Simulation summary

According to r2SCAN+rVV10, Mg₆TeSeO₁₂ (space group #148) has an energy of mixing from Mg3TeO6 and Mg3SeO6 in the R-3 structure of 9.807 meV/atom.